DFT results

| Crystal | Space group | Theory | Result |
|---|---|---|---|
| Rh₂MoZr₃ | P4/mmm, no. 123 | r2SCAN meta-GGA | unscreened Drude plasma energy 4.28 eV; smallest principal Drude plasma energy ħω_p 3.79 eV; energy of the lowest-lying plasmon 11.43 eV; total solar absorptance of an opaque surface 40 %; visible light transmittance of a 10 nm film 20 %; spectral width of the indefinite-permittivity range 0.00 eV |
| ordered Rb₁.₅Na₀.₅PuSe₃ | C2/m, no. 12 | r²SCAN+rVV10 | electron DOS effective mass 13 mₑ; effective DOS N_c (T = 300 K) 1.2e+21 per cm³; CB1–CB2 separation within the CBM spin channel 0.04 eV; effective mass of a hole (m*_h) 7.0 mₑ; valence-band density-of-states effective mass 5.6 mₑ; valence band effective density of states N_v at 300 K 3.3e+20 per cm³ |
| PtNi₄Fe | Cmmm, no. 65 | r2SCAN meta-GGA | Fe 3d contribution to N(E_F) in states per eV per Fe atom 0.40; Ni 3d contribution to N(E_F) in states per eV per Ni atom 0.66; Pt 5d contribution to N(E_F) in states per eV per Pt atom 0.26 |
| Ag₂CoLa₃ | Cmmm, no. 65 | r2SCAN meta-GGA | bulk modulus K 49 GPa |
| MgGeTeO6 | P-31c | HSE06 hybrid DFT | calculated minimum direct band gap 4.83 eV; calculated energy gap including spin-orbit interaction 4.73 eV; calculated lowest direct bandgap including spin-orbit interaction 4.83 eV |
| C₁₂H₁₀N₂S₆ | P1̄, no. 2 | r²SCAN+rVV10 | nearest-neighbour C–H distance 1.09 Å; nearest-neighbour C–N distance 1.16 Å; nearest-neighbour C–C distance 1.35 Å; nearest-neighbour C–S distance 1.73 Å |
| Rh₄CrGe₂ | R3̄m, no. 166 | r2SCAN meta-GGA | net magnetic moment μ 0.00 μB/atom |
| Fr₃BrF₂ | Immm, no. 71 | r²SCAN+rVV10 | effective mass of electrons 0.36 mₑ |
| U₃InNa₃Se₈ | R3̄m, no. 166 | r²SCAN+rVV10 | net magnetic moment μ 0.53 μB/atom |
| ULi₂Cs₂Te₄ | C2/m, no. 12 | r²SCAN+rVV10 | effective electron mass in the b direction 2.2 mₑ; effective mass of electrons at an angle of 25° to [101] 26 mₑ |
| Ga₂Co₂La₃ | Immm, no. 71 | r2SCAN meta-GGA | avg. Bader charge (La) 1.24 e; avg. Bader charge (Co) -0.77 e; avg. Bader charge (Ga) -1.09 e |
| K7Ta(SO4)6 | R-3 | r2SCAN meta-GGA | energy above the convex hull 0.0 meV atom⁻¹; cohesive energy 4.61 eV per atom; crystallographic density D_x 2.76 g/cm^3; ΔE_f with SOC -1.985 eV per atom |